First-principles data

HSE06 ΔSCF on r²SCAN+rVV10 geometries run on amorphous HfO2 with 6.7 F per nm², surface Hf atom (bonded to 5 O and F, and to O of the adsorbate; 3.3 Å below the adsorbate-free surface's top heavy atom) beside intact adsorbed acetylacetone (enol), coverage 0.84 per nm² (remark: its lab check passed, but had no case like this; one small patch, and a learned potential made the glass; the surface is metastable, as it has a lower form; its calibration, in a metal, may not carry over; less sure for a transition metal in a compound) finished: binding energy E_b of the hafnium 4f7/2 level with respect to the vacuum level of the surface without adsorbates (calibrated to one measured line) = 22.60 eV